Within r2SCAN on HSE06 geometries, a N–Sn defect pair (Nᵢ–Sn(Hf)) in monoclinic HfO₂ (No. 14) (charge +2, spin 1/2, about C1 symmetry, nucleus: O with 1 N at 1.37 Å and 3 Hf at 2.24 to 2.41 Å, 1.37 Å from the atom with the most spin) (remark: in a test radical the isotropic part was over 25% off the all-electron value) is found to have an isotropic ¹⁷O hyperfine coupling a of -21.1 MHz and an axial ¹⁷O hyperfine coupling b (A∥ = a + 2b) of -20.6 MHz. Al-site Os in alpha-Al₂O₃ (No. 167) (charge +3, spin 1, about C1 symmetry, nucleus: O with 1 Os at 1.84 Å and 3 Al at 1.94 to 2.19 Å, 1.84 Å from the atom with the most spin) was studied in DD-PBE0 on HSE06 geometries, where its isotropic ¹⁷O hyperfine coupling a equals -4.46 MHz, its axial ¹⁷O hyperfine coupling b (A∥ = a + 2b) equals -10.8 MHz, its quadrupole coupling eQVzz/h of ¹⁷O equals 3.66 MHz and its net spin on the atom (in its Voronoi cell) equals 0.116 electrons. Within HSE06, Zr-site vanadium in monoclinic ZrO₂ (charge 0, spin 1/2, about C1 symmetry, nucleus: O with 1 V at 1.76 Å and 2 Zr at 2.27 to 2.28 Å, 1.76 Å from the atom with the most spin) is found to have an isotropic ¹⁷O hyperfine coupling a of 8.53 MHz, an axial ¹⁷O hyperfine coupling b (A∥ = a + 2b) of 3.46 MHz, a quadrupole coupling eQVzz/h of ¹⁷O of -1.82 MHz, a field-gradient asymmetry η of 0.54, a net spin on the atom (in its Voronoi cell) of -0.046 electrons and a net s spin on the atom (in its PAW sphere) of -0.002 electrons.